DFT results

scheelite-type barium molybdate in No. 88, +1.5% biaxial strain in the (001) plane, other dimensions held | revTPSS | calculated smallest valence-to-conduction band gap at the same k-point 4.216 eV [experiment: unstrained BaMoO4 (scheelite, I41/a): optical gap 4.3 eV (powder, solid-state synthesis at 900 C, crystallite size 154 nm, UV-Vis absorption)]
In3AlSbAs3 in No. 25 | GW (G0W0 from r2SCAN) | calculated smallest valence-to-conduction band gap at the same k-point 0.736 eV
CsKAg2O4 (cesium potassium silver oxide) in No. 5, -3% biaxial strain in the (001) plane, other dimensions held | HSE06 | calculated smallest valence-to-conduction band gap at the same k-point 3.107 eV
CdI2-type silicon disulfide, +2.25% uniaxial strain along [11-20] | LDA | calculated smallest valence-to-conduction band gap at the same k-point 1.763 eV
MgCdZn3S5 (magnesium cadmium zinc sulfide) in No. 160 | LDA | calculated smallest valence-to-conduction band gap at the same k-point 1.523 eV
CsAu2Cl2I in No. 11 | evGW@r2SCAN | calculated smallest valence-to-conduction band gap at the same k-point 2.621 eV
aluminum phosphide (AlP) in No. 136, +3% uniaxial strain along [001] | GW (G0W0 from r2SCAN) | calculated smallest valence-to-conduction band gap at the same k-point 2.412 eV [experiment: unstrained AlP (zincblende, F-43m): smallest direct gap 3.63 eV (at zone centre, extrapolated to 0 K)]
RuIn3 intermetallic in No. 136, +2.4% biaxial strain in the (110) plane | Hartree-Fock | calculated smallest valence-to-conduction band gap at the same k-point 5.026 eV
HfZrGe2O8 in No. 119, +3% biaxial strain in the (100) plane | HSE06 | calculated smallest valence-to-conduction band gap at the same k-point 5.848 eV
ordered AlP0.8Sb0.2 in No. 44, on the lattice of Ga5P4Sb | LMBJ | calculated smallest valence-to-conduction band gap at the same k-point 1.107 eV
AgAlCl3Br in P1, on the lattice of AgGaCl3Br | GW (G0W0 from HSE06) | calculated smallest valence-to-conduction band gap at the same k-point 6.653 eV
Mg2Si2P3Bi in No. 5 | QSGW | calculated smallest valence-to-conduction band gap at the same k-point 1.579 eV
Ba2HfSe4 (barium hafnium selenide) in No. 139, +1.5% biaxial strain in the (001) plane | DD-RSH-CAM | calculated smallest valence-to-conduction band gap at the same k-point 1.638 eV
LiInTe2 in P-3m1 | LDA (remark: doubtful: the gap is so narrow that the bands may be crossed or inverted) | calculated smallest valence-to-conduction band gap at the same k-point 0.878 eV [experiment: LiInTe2 (chalcopyrite, I-42d): band gap 1.46 eV]
SrSF6 in No. 12 | SG4 | calculated smallest valence-to-conduction band gap at the same k-point 3.956 eV
Au2N2C2SO in Pm | r2SCAN+D4 | calculated smallest valence-to-conduction band gap at the same k-point 2.431 eV